Relaxed structures from a DFT study of P on Si's site near the interface of Si4O5N2 on Si(001)

They can include metastable forms and reference structures, such as a clean host or a free molecule. Learned potentials proposed many of the starting structures, and made any amorphous part.

A periodic cell (H6N22O54PSi153, charge +1), relaxed in HSE06:
236
Lattice="11.5491 0 0 0 11.5491 0 -0.5436 -0.5228 28.8671" pbc="T T T"
O 10.908 7.251 0.136
O 0.393 11.341 0.303
O 3.299 11.313 0.327
Si 10.304 11.389 0.528
Si 9.304 3.812 0.561
O 5.127 6.019 0.598
Si 4.939 11.237 0.624
Si 2.2 3.602 0.679
Si 4.569 7.534 0.665
Si 5.173 3.286 0.817
Si 9.466 7.441 0.989
Si 2.272 7.602 1.03
Si 1.844 11.346 1.12
Si 9.58 1.77 1.818
O 5.553 8.063 1.847
Si 5.458 5.232 2.038
Si 1.795 5.549 2.046
Si 9.561 9.561 1.978
Si 5.479 1.454 2.118
Si 1.829 1.833 2.215
Si 9.391 5.506 2.207
Si 5.533 9.654 2.291
Si 1.816 9.431 2.395
Si 7.579 1.723 3.252
Si 11.36 1.86 3.421
Si 11.401 5.55 3.436
Si 7.394 5.585 3.403
Si 7.616 9.642 3.391
Si 3.654 5.557 3.521
Si 11.341 9.447 3.531
Si 3.695 1.73 3.618
Si 3.693 9.565 3.745
Si 7.499 3.642 4.734
Si 7.504 7.596 4.697
Si 7.587 -0.068 4.81
Si 11.356 7.49 4.822
Si 11.364 11.445 4.788
Si 3.699 3.68 4.92
Si 11.379 3.698 4.87
Si 3.698 7.513 4.88
Si 3.638 11.454 5.045
Si 9.405 7.525 6.139
Si 9.476 -0.105 6.192
Si 1.748 3.68 6.243
Si 5.646 3.668 6.217
Si 9.412 3.696 6.167
Si 1.737 7.527 6.193
Si 5.646 7.548 6.181
Si 5.659 11.43 6.212
Si 1.669 11.434 6.255
Si 9.419 5.625 7.545
Si 1.71 9.473 7.534
Si 5.621 9.482 7.541
Si 9.444 9.477 7.506
Si 1.724 1.778 7.616
Si 5.629 1.764 7.593
Si 9.455 1.79 7.574
Si 1.747 5.625 7.585
Si 5.651 5.623 7.553
Si 3.682 1.752 8.921
Si 7.538 1.758 8.946
Si 3.702 5.632 8.918
Si 11.355 5.63 8.928
Si 3.653 9.496 8.865
Si 7.538 9.491 8.906
Si 11.357 9.486 8.901
Si 11.365 1.778 8.961
Si 7.534 5.629 8.952
Si -0.173 -0.162 10.312
Si 3.662 -0.17 10.281
Si 7.526 -0.161 10.32
Si -0.173 3.696 10.295
Si 3.688 3.676 10.26
Si 7.524 3.681 10.277
Si -0.172 7.589 10.271
Si 3.663 7.599 10.252
Si 7.533 7.585 10.279
Si 9.439 3.646 11.618
Si 1.774 3.661 11.634
Si 5.6 3.684 11.629
Si 9.465 7.612 11.627
Si 5.585 7.664 11.608
Si 1.766 -0.169 11.685
Si 5.567 -0.16 11.661
Si 9.458 -0.153 11.683
Si 1.75 7.565 11.653
Si 9.485 5.618 12.838
Si 5.538 5.697 12.841
Si 5.565 1.759 13.017
Si 1.759 5.592 12.959
Si 1.749 1.759 13.057
Si 9.446 1.763 13.055
Si 1.804 9.466 13.081
Si 5.618 9.526 13.112
Si 9.45 9.498 13.077
Si 7.516 5.777 14.033
Si -0.209 5.447 14.246
Si 3.698 5.674 14.304
Si -0.18 1.717 14.438
Si 7.483 1.725 14.38
Si 3.675 1.815 14.436
Si -0.151 9.428 14.403
Si 3.715 9.461 14.527
Si 7.557 9.629 14.516
Si 7.331 3.863 15.279
Si -0.121 7.369 15.53
Si 7.53 7.546 15.58
Si 3.615 3.812 15.743
Si -0.183 -0.223 15.812
Si 3.734 -0.097 15.817
Si -0.261 3.624 15.829
Si 3.739 7.471 15.865
Si 7.622 -0.009 16.06
Si 9.067 3.864 16.743
Si 5.628 4.445 16.794
Si 9.485 7.082 16.768
Si 5.784 6.796 16.941
Si 1.693 6.88 16.924
Si 1.748 0.19 17.026
H 1.733 1.689 17.032
Si 1.707 4.376 17.059
Si 5.577 -0.034 17.315
N 9.287 5.431 17.411
Si 9.682 -0.026 17.485
O 8.302 2.762 17.77
O 1.391 7.839 18.233
O 5.356 10.123 18.215
O 6.042 3.948 18.34
N 5.653 1.348 18.435
N 9.757 7.638 18.409
O 1.976 3.716 18.549
O 6.285 6.984 18.499
O 9.478 10.24 18.458
O 10.234 1.123 18.556
Si 6.906 2.6 18.604
Si 9.692 6.014 18.942
Si 1.846 -0.046 19.363
Si 9.387 8.944 19.416
O 11.12 5.451 19.461
N 3.561 -0.093 19.622
O 3.417 8.677 19.578
Si 4.426 9.951 19.557
Si 1.813 8.377 19.689
Si 4.543 1.329 19.792
Si 7.136 7.075 19.875
N 1.047 1.492 19.956
Si 1.922 3.045 20.024
N 7.802 8.674 20.017
Si 10.873 1.321 20.051
O 7.418 2.313 20.107
N 8.477 5.931 20.123
N 1.194 9.994 20.067
N 3.481 2.529 20.573
O 1.352 7.106 20.683
O 7.56 -0.301 20.842
Si 0.442 5.708 20.805
O 10.376 9.029 20.755
O 5.411 9.717 20.816
O 10.613 -0.008 20.92
H 6.146 6.852 20.932
O 10.173 2.483 20.954
O 1.321 4.304 20.969
Si 7.012 9.746 21.072
Si 7.051 1.192 21.239
Si -0.101 10.192 21.181
N 5.371 1.177 21.344
Si 9.005 5.644 21.72
N 10.741 5.875 22.021
H 2.907 0.519 22.09
Si 3.878 1.616 22.066
O 8.643 4.157 22.239
Si 9.254 2.671 22.292
O 7.995 1.66 22.47
O 8.086 6.669 22.578
O 7.3 9.253 22.605
O 0.514 10.383 22.691
Si 7.208 7.803 23.308
O 5.622 7.413 23.371
O 3.944 2.043 23.644
O 10.139 2.463 23.642
H 1.278 4.785 23.681
Si 10.938 6.173 23.698
O 10.788 7.759 24.041
Si 1.004 10.885 24.171
H 7.037 4.403 24.305
N 0.823 5.437 24.304
O 2.505 -0.07 24.371
O 3.201 8.049 24.357
O 9.651 5.55 24.48
O 0.068 0.568 24.678
Si 4.694 7.497 24.691
Si 3.583 1.033 24.901
N 7.813 7.745 24.915
Si 10.475 1.646 24.975
N 0.869 9.472 25.135
N 7.097 4.945 25.155
Si 8.359 6.09 25.298
Si 10.895 8.743 25.326
O 4.906 0.257 25.416
O 4.592 6.014 25.379
O 9.785 9.903 25.469
Si 2.175 8.47 25.557
O 9.234 0.919 25.693
N 5.358 8.613 25.82
Si 1.349 5.515 25.929
Si 7.039 8.824 26.029
N 7.264 10.546 26.032
O 3.031 1.943 26.124
O 11.008 2.8 26.064
Si 5.729 5.136 26.161
O 1.766 7.037 26.226
Si 8.889 10.992 26.286
O 2.454 4.441 26.384
Si 5.911 -0.096 26.653
O 10.882 7.844 26.671
O 2.936 9.331 26.675
N 5.097 3.662 26.786
N 8.839 6.133 26.932
Si 3.41 3.273 26.998
N -0.038 5.172 26.994
Si 4.44 9.084 27.179
O 6.46 1.283 27.304
P -0.407 3.628 27.349
O 6.285 6.007 27.423
Si 10.411 6.491 27.408
O 7.438 8.365 27.541
Si 6.07 2.74 27.925
Si 7.606 6.787 27.943
N 5.08 10.525 27.876
O 9.201 10.972 27.873
O 0.673 2.924 28.171
O 9.891 3.587 28.204
O 4.38 7.879 28.232
O 7.457 3.396 28.456
H 1.193 7.285 28.541
N 3.16 2.988 28.707

A periodic cell (H6N22O54PSi153, net moment 1 μB), relaxed in HSE06:
236
Lattice="11.5491 0 0 0 11.5491 0 -0.5436 -0.5228 28.8671" pbc="T T T"
O 10.928 7.197 0.148
O 0.396 11.339 0.34
O 3.292 11.309 0.349
Si 2.139 3.389 0.406
Si 9.476 3.782 0.528
O 5 6.035 0.616
Si 4.936 11.24 0.625
Si 10.305 11.41 0.554
Si 4.538 7.58 0.69
Si 5.181 3.29 0.772
O 1.72 4.83 0.984
Si 9.495 7.405 0.999
Si 2.262 7.812 1.108
Si 1.843 11.395 1.157
Si 9.563 1.79 1.845
O 5.55 8.065 1.869
Si 5.374 5.235 2.036
Si 9.564 9.55 1.972
Si 5.492 1.474 2.104
Si 1.828 1.884 2.192
Si 9.351 5.467 2.206
Si 1.717 5.869 2.246
Si 5.54 9.662 2.302
Si 1.815 9.565 2.504
Si 7.578 1.712 3.267
Si 11.358 1.902 3.411
Si 7.344 5.599 3.385
Si 7.622 9.644 3.4
Si 11.302 5.646 3.523
Si 3.697 1.768 3.59
Si 3.631 5.611 3.588
Si 11.31 9.496 3.569
Si 3.722 9.609 3.792
Si 7.479 3.654 4.721
Si 7.474 7.602 4.703
Si 7.565 -0.065 4.826
Si 11.344 -0.047 4.803
Si 3.685 3.698 4.933
Si 11.366 3.736 4.878
Si 3.698 7.56 4.933
Si 11.303 7.562 4.894
Si 3.642 -0.036 5.059
Si 5.651 -0.096 6.237
Si 9.454 -0.073 6.205
Si 5.639 3.681 6.22
Si 9.392 3.715 6.164
Si 1.717 7.559 6.218
Si 5.643 7.58 6.217
Si 9.353 7.566 6.18
Si 1.66 -0.088 6.255
Si 1.732 3.697 6.252
Si 9.401 5.64 7.549
Si 1.696 9.504 7.547
Si 9.413 9.515 7.53
Si 1.71 1.796 7.624
Si 5.623 1.787 7.609
Si 9.431 1.818 7.584
Si 1.735 5.642 7.59
Si 5.639 5.635 7.559
Si 5.604 9.509 7.568
Si 3.67 1.764 8.925
Si 3.69 5.642 8.921
Si 11.339 5.641 8.928
Si 3.635 9.51 8.88
Si 7.518 9.521 8.93
Si 11.339 9.504 8.906
Si 7.524 1.777 8.963
Si 11.348 1.792 8.963
Si 7.52 5.639 8.958
Si 3.649 -0.156 10.289
Si -0.189 -0.149 10.316
Si 7.51 -0.14 10.339
Si -0.186 3.707 10.297
Si 3.675 3.686 10.263
Si 7.51 3.697 10.288
Si -0.185 7.599 10.267
Si 3.649 7.606 10.253
Si 7.519 7.597 10.278
Si 1.761 3.664 11.634
Si 5.586 3.69 11.632
Si 9.428 3.652 11.62
Si 1.735 7.564 11.648
Si 9.452 7.615 11.621
Si 5.572 7.668 11.605
Si 1.751 -0.165 11.686
Si 5.55 -0.153 11.67
Si 9.446 -0.147 11.689
Si 9.474 5.623 12.835
Si 5.526 5.702 12.839
Si 5.552 1.764 13.018
Si 1.747 5.593 12.956
Si 1.737 1.76 13.055
Si 9.435 1.768 13.054
Si 1.793 9.463 13.072
Si 5.606 9.524 13.108
Si 9.439 9.495 13.07
Si 7.506 5.777 14.028
Si -0.221 5.44 14.239
Si 3.688 5.671 14.299
Si -0.192 1.709 14.433
Si 7.473 1.721 14.374
Si 3.664 1.809 14.431
Si -0.161 9.415 14.39
Si 3.702 9.449 14.518
Si 7.548 9.617 14.508
Si 7.323 3.86 15.268
Si -0.132 7.359 15.522
Si 7.523 7.538 15.582
Si 3.605 3.805 15.732
Si -0.196 -0.241 15.793
Si 3.721 -0.111 15.801
Si -0.27 3.614 15.818
Si 3.733 7.462 15.863
Si 7.613 -0.025 16.041
Si 9.061 3.85 16.729
Si 5.618 4.436 16.782
Si 9.479 7.063 16.765
Si 5.779 6.785 16.942
Si 1.684 6.864 16.909
Si 1.734 0.174 17.005
H 1.718 1.674 17.009
Si 1.696 4.363 17.045
Si 5.568 -0.06 17.287
N 9.285 5.412 17.405
Si 9.669 -0.063 17.462
O 8.295 2.737 17.743
O 1.382 7.817 18.218
O 5.362 10.098 18.193
O 6.037 3.929 18.322
N 5.638 1.331 18.39
N 9.758 7.613 18.402
O 9.455 10.206 18.436
O 10.234 1.078 18.528
O 1.969 3.696 18.528
O 6.287 6.951 18.499
Si 6.895 2.575 18.572
Si 9.697 5.99 18.939
Si 1.84 -0.074 19.336
Si 9.38 8.916 19.406
O 11.128 5.432 19.452
O 3.421 8.647 19.549
Si 4.428 9.923 19.533
N 3.555 -0.124 19.579
Si 4.532 1.301 19.748
Si 1.816 8.35 19.672
N 1.043 1.466 19.926
Si 7.14 7.037 19.878
Si 10.87 1.286 20.023
Si 1.916 3.019 20.002
N 7.799 8.639 20.01
N 1.194 9.966 20.034
O 7.402 2.274 20.069
N 8.486 5.901 20.121
N 3.477 2.497 20.536
O 1.362 7.08 20.665
O 10.376 9.006 20.734
O 7.559 -0.337 20.815
Si 0.447 5.684 20.803
O 5.409 9.685 20.795
O 10.634 -0.035 20.915
O 10.133 2.457 20.873
O 1.322 4.273 20.95
H 6.145 6.809 20.928
Si 7.009 9.711 21.065
Si 7.035 1.154 21.201
Si -0.088 10.155 21.166
N 5.358 1.125 21.29
Si 9.02 5.619 21.724
H 2.879 0.49 22.039
Si 3.873 1.566 22.023
N 10.754 5.854 22.018
Si 9.242 2.626 22.237
O 8.654 4.124 22.218
O 7.961 1.642 22.429
O 8.094 6.653 22.558
O 7.303 9.227 22.596
O 0.555 10.289 22.66
Si 7.227 7.778 23.316
O 5.642 7.39 23.378
O 10.164 2.335 23.52
O 3.984 1.966 23.596
H 1.2 4.661 23.725
Si 10.961 6.143 23.706
O 10.791 7.724 24.057
Si 1.041 10.803 24.145
O 2.552 -0.155 24.326
H 7.066 4.374 24.316
N 0.852 5.422 24.294
O 9.653 5.513 24.448
O 3.229 8.014 24.367
O 0.094 0.48 24.597
Si 4.723 7.476 24.706
Si 3.624 0.956 24.855
Si 10.537 1.603 24.901
N 7.841 7.722 24.917
N 0.897 9.409 25.132
N 7.12 4.934 25.153
Si 8.392 6.06 25.306
O 4.952 0.2 25.389
O 4.63 6.001 25.401
Si 10.918 8.693 25.358
O 9.816 9.858 25.515
Si 2.195 8.402 25.572
O 9.302 0.886 25.664
O -0.417 2.809 25.821
N 5.39 8.601 25.826
Si 1.35 5.44 25.947
O 3.079 1.891 26.046
Si 7.075 8.806 26.037
N 7.302 10.527 26.049
Si 5.764 5.114 26.174
O 1.796 6.971 26.237
O 2.509 4.388 26.325
Si 8.933 10.983 26.297
Si 5.938 -0.119 26.655
O 10.914 7.786 26.693
O 2.951 9.281 26.683
N 5.152 3.627 26.769
Si 3.46 3.215 26.923
N 8.873 6.091 26.937
N -0.018 5.095 26.988
Si 4.461 9.066 27.182
O 6.468 1.259 27.313
P 10.944 3.508 27.264
Si 10.465 6.404 27.418
O 6.317 5.965 27.453
O 7.471 8.331 27.542
Si 6.171 2.746 27.921
N 5.082 10.516 27.878
O 9.221 10.994 27.891
O 0.577 2.691 27.989
Si 7.647 6.753 27.95
O 4.42 7.866 28.242
O 7.625 3.344 28.358
N 3.185 2.851 28.605
H 1.13 7.427 28.633

A periodic cell (H6N22O54PSi153, charge -1), relaxed in HSE06:
236
Lattice="11.5491 0 0 0 11.5491 0 -0.5436 -0.5228 28.8671" pbc="T T T"
O 10.94 7.171 0.158
Si 2.122 3.407 0.376
O 3.286 11.321 0.354
O 0.383 11.357 0.364
Si 9.58 3.816 0.497
O 5 6.047 0.626
Si 4.932 11.257 0.635
Si 10.289 11.457 0.591
Si 4.535 7.59 0.7
Si 5.179 3.299 0.773
O 1.764 4.862 0.96
Si 9.507 7.366 1.022
Si 2.255 7.825 1.115
Si 1.836 11.419 1.167
Si 9.527 1.857 1.863
O 5.536 8.079 1.886
Si 5.364 5.241 2.048
Si 9.557 9.544 1.963
Si 5.487 1.487 2.118
Si 1.806 1.915 2.185
Si 9.3 5.416 2.228
Si 1.696 5.874 2.238
Si 5.535 9.677 2.313
Si 1.807 9.582 2.508
Si 7.574 1.698 3.284
Si 11.335 1.909 3.409
Si 7.317 5.631 3.411
Si 7.62 9.648 3.408
Si 11.27 5.646 3.508
Si 3.677 1.782 3.584
Si 3.61 5.622 3.588
Si 11.296 9.502 3.568
Si 3.711 9.62 3.8
Si 7.463 3.66 4.716
Si 7.442 7.617 4.724
Si 7.534 -0.067 4.843
Si 11.328 -0.038 4.799
Si 3.674 3.708 4.934
Si 11.359 3.743 4.873
Si 3.684 7.568 4.937
Si 11.293 7.559 4.884
Si 3.624 -0.022 5.061
Si 9.437 -0.072 6.204
Si 5.63 3.686 6.22
Si 9.38 3.721 6.156
Si 1.7 7.565 6.217
Si 5.62 7.595 6.237
Si 9.341 7.57 6.175
Si 1.641 -0.085 6.255
Si 5.626 -0.102 6.252
Si 1.72 3.703 6.251
Si 9.39 5.644 7.544
Si 1.682 9.509 7.549
Si 9.4 9.518 7.527
Si 1.698 1.8 7.623
Si 5.608 1.791 7.61
Si 9.42 1.823 7.578
Si 1.725 5.647 7.59
Si 5.624 5.639 7.56
Si 5.571 9.515 7.59
Si 3.657 1.766 8.926
Si 3.678 5.645 8.923
Si 11.328 5.645 8.926
Si 3.609 9.512 8.896
Si 7.503 9.524 8.927
Si 11.324 9.506 8.906
Si 7.514 1.78 8.958
Si 11.335 1.795 8.96
Si 7.51 5.642 8.954
Si 3.634 -0.151 10.295
Si 7.5 -0.138 10.335
Si 11.349 -0.146 10.314
Si 3.663 3.687 10.263
Si 7.501 3.699 10.283
Si 11.354 3.71 10.294
Si 3.633 7.605 10.26
Si 7.508 7.599 10.275
Si 11.353 7.601 10.266
Si 1.751 3.664 11.633
Si 5.578 3.69 11.627
Si 9.418 3.653 11.616
Si 9.441 7.615 11.619
Si 5.562 7.668 11.603
Si 1.738 -0.162 11.688
Si 5.542 -0.152 11.668
Si 9.436 -0.146 11.686
Si 1.722 7.562 11.652
Si 9.465 5.623 12.832
Si 5.52 5.701 12.835
Si 5.547 1.764 13.013
Si 1.737 5.591 12.957
Si 1.727 1.761 13.055
Si 9.427 1.769 13.051
Si 1.784 9.462 13.071
Si 5.599 9.523 13.106
Si 9.431 9.495 13.067
Si 7.498 5.776 14.026
Si -0.231 5.435 14.237
Si 3.683 5.668 14.295
Si -0.201 1.706 14.431
Si 7.466 1.72 14.372
Si 3.659 1.808 14.425
Si -0.17 9.411 14.388
Si 3.696 9.446 14.514
Si 7.542 9.615 14.506
Si 7.319 3.858 15.266
Si -0.138 7.354 15.517
Si 7.52 7.536 15.582
Si 3.602 3.801 15.728
Si -0.202 -0.244 15.79
Si 3.72 -0.113 15.793
Si -0.277 3.609 15.816
Si 3.733 7.458 15.858
Si 7.61 -0.027 16.038
Si 9.057 3.845 16.727
Si 5.614 4.434 16.778
Si 9.476 7.056 16.763
Si 5.778 6.781 16.943
Si 1.684 6.853 16.895
Si 1.732 0.178 16.991
H 1.712 1.677 16.993
Si 1.694 4.356 17.038
Si 5.566 -0.063 17.281
N 9.281 5.405 17.406
Si 9.665 -0.071 17.461
O 8.291 2.73 17.74
O 1.388 7.804 18.205
O 5.364 10.093 18.186
O 6.033 3.926 18.318
N 5.633 1.328 18.383
N 9.76 7.606 18.398
O 9.45 10.195 18.429
O 10.23 1.059 18.537
O 1.97 3.691 18.522
O 6.288 6.946 18.5
Si 6.89 2.571 18.566
Si 9.697 5.984 18.939
Si 1.84 -0.079 19.319
Si 9.381 8.907 19.402
O 11.129 5.428 19.45
O 3.428 8.638 19.54
Si 4.431 9.917 19.528
N 3.555 -0.132 19.569
Si 4.529 1.295 19.743
Si 1.822 8.341 19.655
N 1.043 1.46 19.917
Si 7.142 7.032 19.881
Si 10.872 1.27 20.029
Si 1.915 3.013 19.997
N 7.8 8.635 20.008
N 1.194 9.957 19.996
O 7.393 2.273 20.063
N 8.489 5.899 20.121
N 3.476 2.491 20.531
O 1.368 7.075 20.652
O 10.384 8.995 20.722
O 7.561 -0.337 20.804
Si 0.449 5.682 20.803
O 5.413 9.683 20.788
O 10.66 -0.049 20.933
O 10.123 2.441 20.863
O 1.321 4.267 20.942
H 6.143 6.805 20.928
Si 7.014 9.71 21.064
Si 7.031 1.151 21.195
Si -0.066 10.132 21.154
N 5.354 1.112 21.281
Si 9.027 5.625 21.729
H 2.871 0.485 22.03
Si 3.871 1.556 22.021
N 10.761 5.863 22.017
Si 9.237 2.625 22.232
O 8.656 4.125 22.204
O 7.951 1.645 22.422
O 8.101 6.669 22.547
O 7.315 9.237 22.593
O 0.626 10.21 22.623
Si 7.245 7.79 23.326
O 5.661 7.406 23.384
O 10.161 2.333 23.503
O 3.997 1.949 23.59
H 1.162 4.631 23.736
Si 10.973 6.151 23.712
O 10.797 7.729 24.075
Si 1.08 10.758 24.112
O 2.581 -0.178 24.32
H 7.085 4.368 24.331
N 0.875 5.437 24.276
O 9.655 5.513 24.428
O 3.26 8.03 24.371
O 0.097 0.425 24.466
Si 4.751 7.489 24.721
Si 3.647 0.939 24.859
Si 10.617 1.591 24.857
N 7.865 7.734 24.92
N 0.92 9.395 25.132
N 7.129 4.952 25.151
Si 8.409 6.064 25.313
O 4.979 0.19 25.386
O 4.649 6.015 25.409
Si 10.939 8.686 25.387
Si 2.221 8.396 25.58
O 9.846 9.858 25.557
O 9.397 0.897 25.676
O -0.173 2.759 25.693
N 5.421 8.614 25.839
Si 1.367 5.433 25.939
O 3.109 1.88 26.044
Si 7.109 8.822 26.05
N 7.337 10.548 26.058
Si 5.779 5.122 26.185
O 1.83 6.961 26.23
O 2.535 4.38 26.297
Si 8.972 11.009 26.321
Si 5.961 -0.108 26.667
O 10.947 7.771 26.712
O 2.974 9.28 26.688
N 5.169 3.635 26.776
Si 3.479 3.213 26.92
N 8.896 6.097 26.934
N 0 5.079 26.954
P 10.946 3.452 27.131
Si 4.484 9.074 27.195
O 6.474 1.273 27.318
Si 10.492 6.374 27.428
O 6.336 5.984 27.453
O 7.505 8.337 27.549
Si 6.201 2.765 27.942
N 5.094 10.528 27.888
O 9.223 11.03 27.915
O 0.57 2.692 27.966
Si 7.675 6.754 27.96
O 4.435 7.875 28.254
O 7.64 3.361 28.371
N 3.186 2.852 28.597
H 1.13 7.445 28.637
